Computed values

| Crystal | Symmetry | System | Theory | Result |
|---|---|---|---|---|
| Ruddlesden-Popper Sr3Mn2O7 | - | - | r²SCAN | largest site-resolved magnetic moment 2.41 μB; μ_0M_s 0.00 T; energy of the lowest non-ferromagnetic order relative to the ferromagnetic state -80 meV per magnetic atom |
| Ga4ON3 | P-43m | - | r²SCAN | transparency bandwidth above the lowest plasmon energy 2.87 eV; energy width of the hyperbolic regime 0.00 eV; CIELAB chroma 52; CIELAB lightness 24; a* (+ red, − green) 50; yellowness (b*) -13 |
| PbYBiZrO6 | P1 | - | HSE | calculated minimum direct band gap 3.17 eV |
| Hf7Ni3 | P63mc | - | r²SCAN | intermediate-to-maximum principal plasma frequency ratio 1; flat-surface absorptance averaged over the solar spectrum 42 %; visible light transmission (VLT) at 10 nm film thickness 23 %; −Re(ε)/Im(ε) at a wavelength of 300 nm 0.09; spectral reflectance at 300 nm 46 %; polarization-dependent reflectance difference (300 nm) 2 points |
| Ca3TlN | Pm-3m | - | r²SCAN | ΔEf -0.76 eV atom⁻¹ |
| Cs2NiSe16 | P42/nbc | - | HSE | calculated minimum direct band gap 1.80 eV |
| SrPtAg4 | P-6m2 | - | GGA-PBEsol | ρ 9.84 g/cm3; decomposition energy ΔEd (compound minus competing phases) 40 meV atom⁻¹; N(EF) 0.28 per eV per atom |
| HfMoN | P4/nmm | (001) surface plane | r²SCAN | surface formation energy 1.57 J/m^2 |